{"compound": "interstitial H in amorphous In-Hf-Zn oxide (In:Hf:Zn = 3:1:2)", "system": "mean over samples", "method": "DD-PBE0", "remark": "a learned potential made the glass; not checked against measurements; some of its traps are shallow in r2SCAN, and may ionise in a larger cell", "depth of the thermodynamic transition level ε(+1/-1) below the CBM, using the most stable site for each charge [eV]": 0.01}
{"compound": "trigonal Te", "space_group": "P3121", "system": "B on Te's site", "method": "DD-RSH-CAM", "remark": "an unsure finite-size correction; spin-orbit coupling matters here, and is left out; a charge may not be stable; this method missed its lab check", "E_c − ε(−/3−) [eV]": 0.13}
{"compound": "hydrogen interstitial (H_i) in a-In-Ga-Sn-O with In:Ga:Sn = 4:1:1", "system": "mean of the samples", "method": "r2SCAN", "remark": "a learned potential made the glass; not checked against measurements; the RPA puts such levels lower in energy", "E_CBM − ε(+1/-1) for the lowest-energy site at each q (hydride only at q = -1) [eV]": -1.45}
{"compound": "oxygen interstitial (O_i) in a-In-Ga-Zn-O with In:Ga:Zn = 5:1:6", "system": "at a site where it rests at charge 0 as a peroxide ion, with O bonded to In at 2.17 Å, Zn at 2.21 Å, In at 2.55 Å, and O bonded to In at 2.13 Å, In at 2.38 Å, In at 2.41 Å", "method": "r2SCAN", "remark": "a learned potential made the glass; not checked against measurements, and a related check on crystals missed; the RPA puts such levels lower in energy; one site in one model", "E_c − ε(0/2−) [eV]": 0.68}
{"compound": "hydrogen interstitial (H_i) in a-In-Sn-Zn-O with In:Sn:Zn = 1:1:1", "system": "site mean", "method": "r2SCAN", "remark": "a learned potential made the glass; not checked against measurements; the RPA puts such levels lower in energy", "E_c − E(+1/-1) (q = -1: hydride only) [eV]": -1.37}
{"compound": "H interstitial in amorphous In-Ge-O (In:Ge = 5:1)", "system": "site mean", "method": "r2SCAN", "remark": "a learned potential made the glass; not checked against measurements; the RPA puts such levels lower in energy; some of its traps are shallow in r2SCAN, and may ionise in a larger cell", "E_c − ε(+/−) [eV]": -1.08, "energy separation E_C − E_T for the +1/-1 transition, each charge state having made any downhill hop [eV]": -1.09}
{"compound": "hydrogen interstitial (H_i) in a-In-Mg-Zn-O with In:Mg:Zn = 3:1:2", "system": "site mean", "method": "HSE06", "remark": "a learned potential made the glass; not checked against measurements; the RPA puts such levels lower in energy", "E_c − E(+1/-1) (q = -1: hydride only) [eV]": -1.01}
{"compound": "H interstitial in amorphous In-Si-O (In:Si = 5:1)", "system": "mean of the samples", "method": "HISS", "remark": "a learned potential made the glass; not checked against measurements", "E_CBM − ε(+1/-1) for the lowest-energy site at each q (hydride only at q = -1) [eV]": -0.67}
{"compound": "an O vacancy in amorphous In-Si-Zn oxide (In:Si:Zn = 3:1:2)", "system": "mean over sites", "method": "HISS", "remark": "a learned potential made the glass; not checked against measurements; leaves out sites that trap nothing, so probably too deep for the whole film; some of its traps are shallow in r2SCAN, and may ionise in a larger cell", "E_c − ε(2+/0) [eV]": 0.09, "energy separation E_C − E_T for the +2/0 transition, each charge state having made any downhill hop [eV]": 0.05, "+2/0 transition level below the conduction band, with both charges kept at one site [eV]": 0.32}
{"compound": "N on O's site in amorphous InGaZnO4 (cooled at 270 K/ps)", "system": "at an O site originally bonded to Ga at 1.87 Å, Ga at 1.92 Å, In at 2.18 Å, Zn at 2.22 Å", "method": "DD-PBE0", "remark": "a learned potential made the glass; not checked against measurements, and a related check on crystals missed; a single hole may be bound too weakly; one site in one model; may include the glass's own relaxation; includes a lasting rearrangement of the glass", "E_c − ε(+/0) [eV]": 1.01, "ε(+/0) − E_v [eV]": 2.27}
{"compound": "molybdenite (molybdenum disulfide)", "space_group": "P63/mmc", "system": "substitutional Sc on the Mo site", "method": "HSE06", "remark": "less sure for a partly filled d or f shell; not checked against measurements", "E_c − ε(−/2−) [eV]": 0.47}
{"compound": "oxygen interstitial (O_i) in a-In-Ga-Zn-O with In:Ga:Zn = 1:2:1", "system": "site whose relaxed q = 0 state is a peroxy group, bonds in Å: first O to Ga 1.87 and Zn 2.22, second O to Zn 1.96 and In 2.15", "method": "HSE06 (relaxed in HSE06)", "remark": "a learned potential made the glass; not checked against measurements, and a related check on crystals missed; one site in one model; includes a lasting rearrangement of the glass", "E_c − ε(0/−) [eV]": 0.85, "ε(0/−) − E_v [eV]": 1.99}
{"compound": "F_O in amorphous In-Ga-Zn-O (In:Ga:Zn = 1:4:1)", "system": "site: O, original bonds: O–Ga 1.87 Å, O–Ga 2.10 Å, O–In 2.18 Å", "method": "DD-PBE0", "remark": "a learned potential made the glass; not checked against measurements; one site in one model; one of its charges may have a lower form", "E_c − ε(+/−) [eV]": -0.60}
{"compound": "2H-WS2", "space_group": "P63/mmc", "system": "Pd on W's site", "method": "HSE06", "remark": "less sure for a partly filled d or f shell; a charge may not be stable", "E_c − ε(−/2−) [eV]": 0.18}
{"compound": "interstitial H in amorphous In-Sn oxide (In:Sn = 5:1)", "system": "155-atom sample no. 3", "method": "DD-PBE0", "remark": "a learned potential made the glass; not checked against measurements", "E_CBM − ε(+1/-1) for the lowest-energy site at each q (hydride only at q = -1) [eV]": -1.11, "depth of the thermodynamic transition level ε(+1/-1) below the CBM, using the most stable site for each charge [eV]": -0.58}
{"compound": "oxygen interstitial (O_i) in a-In-Ga-Zn-O with In:Ga:Zn = 2:1:3", "system": "at a site where it rests at charge 0 as a peroxide ion, with O bonded to Zn at 2.01 Å, Ga at 2.13 Å, Zn at 2.39 Å, and O bonded to Zn at 1.98 Å, Zn at 2.09 Å, In at 2.50 Å", "method": "DD-PBE0", "remark": "a learned potential made the glass; not checked against measurements, and a related check on crystals missed; a single hole may be bound too weakly; one site in one model", "E_c − ε(0/−) [eV]": 0.42, "ε(0/−) − E_v [eV]": 2.48}
{"compound": "Hf atom occupying the B lattice site of a freestanding h-BN single layer", "method": "dielectric-dependent range-separated hybrid r2SCAN", "remark": "the conduction band edge is a weakly bound state; such values missed their lab check", "E_c − ε(+/0) [eV]": 4.66}
{"compound": "one N atom replacing one O atom in amorphous Ga-Zn oxide (Ga:Zn atomic ratio 5:1)", "system": "site: O, original bonds: O–Ga 1.81 Å, O–Ga 1.92 Å, O–Zn 2.02 Å", "method": "HSE06 (relaxed in HSE06)", "remark": "a learned potential made the glass; not checked against measurements, and a related check on crystals missed; one site in one model", "E_c − ε(+/0) [eV]": 1.56, "E_c − ε(0/−) [eV]": 1.54, "ε(+/−) − E_v [eV]": 1.86, "ε(+/0) − E_v [eV]": 1.85, "ε(0/−) − E_v [eV]": 1.86}
{"compound": "oxygen vacancy in amorphous In–Ga–Zn–O (In:Ga:Zn = 2:1:2)", "system": "mean of the samples", "method": "DD-PBE0", "remark": "a learned potential made the glass; not checked against measurements", "depth of the thermodynamic transition level ε(+2/0) below the CBM, using the most stable site for each charge [eV]": 0.05}
{"compound": "O interstitial in amorphous Ga-Zn-O (Ga:Zn = 1:1)", "system": "site that relaxes to a peroxide ion in charge state 0, with one O bonded to two Ga at 1.92 and 1.93 Å and the second O to two Zn at 2.04 and 2.13 Å", "method": "DD-PBE0", "remark": "a learned potential made the glass; not checked against measurements, and a related check on crystals missed; a single hole may be bound too weakly; one site in one model; may include the glass's own relaxation; a lower form of another sort isn't counted", "E_c − ε(0/−) [eV]": 1.44, "ε(0/−) − E_v [eV]": 2.66}
{"compound": "interstitial O in amorphous In-Ga oxide (In:Ga = 1:5)", "system": "at a site where it rests at charge 0 as a peroxide ion, with O bonded to Ga at 2.00 Å, Ga at 2.09 Å, and O bonded to Ga at 1.87 Å, Ga at 1.99 Å", "method": "DD-PBE0", "remark": "a learned potential made the glass; not checked against measurements, and a related check on crystals missed; a single hole may be bound too weakly; one site in one model; includes a lasting rearrangement of the glass", "E_c − ε(0/−) [eV]": 1.24, "ε(0/−) − E_v [eV]": 3.15}
{"compound": "interstitial O in amorphous In-Ga-Zn oxide (In:Ga:Zn = 5:1:3)", "system": "at a site where it rests at charge 0 as a peroxide ion, with O bonded to Zn at 1.97 Å, In at 2.35 Å, and O bonded to In at 2.11 Å, In at 2.16 Å", "method": "DD-PBE0", "remark": "a learned potential made the glass; not checked against measurements, and a related check on crystals missed; one site in one model", "E_c − ε(0/2−) [eV]": 1.02}
{"compound": "ferroelectric LiNbO3", "space_group": "R3c", "system": "Ti on Li's site", "method": "HSE06", "remark": "a less sure level; less sure for a partly filled d or f shell; a charge may not be stable; the host's gap is unsure; this method missed its lab check", "E_c − ε(2+/+) [eV]": 0.56}
{"compound": "hydrogen interstitial (H_i) in a-In-Al-Zn-O with In:Al:Zn = 3:1:2", "system": "number of atoms: 154, sample index: 4", "method": "HSE06 (relaxed in HSE06)", "remark": "a learned potential made the glass; not checked against measurements; the RPA puts such levels lower in energy", "E_CBM − ε(+1/-1) for the lowest-energy site at each q (hydride only at q = -1) [eV]": -0.99, "depth of the thermodynamic transition level ε(+1/-1) below the CBM, using the most stable site for each charge [eV]": -0.56}
{"compound": "an O vacancy in amorphous In2O3", "system": "180-atom sample no. 6", "method": "DD-PBE0", "remark": "a learned potential made the glass; not checked against measurements", "depth of the thermodynamic transition level ε(+2/0) below the CBM, using the most stable site for each charge [eV]": -0.36}
{"compound": "one N atom replacing one O atom in amorphous Ga-Zn oxide (Ga:Zn atomic ratio 1:2)", "system": "where the host O had one 1.77 Å bond to Ga and two bonds to Zn of 1.90 and 1.96 Å", "method": "DD-PBE0", "remark": "a learned potential made the glass; not checked against measurements, and a related check on crystals missed; one site in one model", "E_c − ε(+/−) [eV]": 1.35, "ε(+/−) − E_v [eV]": 2.63}
{"compound": "A-type lanthanum oxide", "system": "substitutional Er on the La site", "method": "HSE06", "remark": "r2SCAN misplaces the host's 4f levels; the host's gap may be too narrow; the carriers may be the host's own", "E_c − ε(0/−) [eV]": 0.29}
{"compound": "N on O's site in amorphous Ga-Zn oxide (Ga:Zn = 2:1)", "system": "at an O site originally bonded to Ga at 1.82 Å, Ga at 1.95 Å, Zn at 1.98 Å", "method": "HSE06", "remark": "a learned potential made the glass; not checked against measurements, and a related check on crystals missed; the RPA puts such levels lower in energy; one site in one model", "E_c − ε(+/−) [eV]": 0.87}
{"compound": "oxygen interstitial (O_i) in a-In-Ga-Zn-O with In:Ga:Zn = 1:3:6", "system": "where at net charge 0 the defect is a peroxide dumbbell, its two O ends bound to Zn at 1.92/1.95/2.24 Å and 1.98/2.10 Å respectively", "method": "DD-PBE0", "remark": "a learned potential made the glass; not checked against measurements, and a related check on crystals missed; one site in one model; includes a lasting rearrangement of the glass", "E_c − ε(0/2−) [eV]": 1.88, "ε(0/2−) − E_v [eV]": 2.06}
{"compound": "ScAl7N8", "space_group": "Cm", "system": "interstitial Fe, an ordered alloy", "method": "HSE06", "remark": "a lower state may be missing; less sure for a partly filled d or f shell; the host's gap may be too narrow; this method missed its lab check", "E_c − ε(0/−) [eV]": 0.25}
{"compound": "O interstitial inside the layer of free-standing monolayer 2H-MoTe2", "method": "HSE06", "remark": "the defect holds the carrier little better than the perfect sheet does; a charge is only barely stable; such values missed their lab check", "E_c − ε(0/−) [eV]": 0.07}
{"compound": "O interstitial in amorphous In-Zn-O (In:Zn = 2:1)", "system": "site whose relaxed geometry at charge 0 is a peroxide anion, cation neighbors In at 2.11 and 2.23 Å for one O, Zn at 1.97 Å and In at 2.20 Å for its partner", "method": "DD-PBE0", "remark": "a learned potential made the glass; not checked against measurements, and a related check on crystals missed; one site in one model; includes a lasting rearrangement of the glass", "E_c − ε(0/2−) [eV]": 1.03, "ε(0/2−) − E_v [eV]": 1.59}